Computed values

Pb2FeRuO6 (R3), (0001) surface | DFT (r2SCAN) (remark: may be polar) | surface formation energy 0.92 J m-2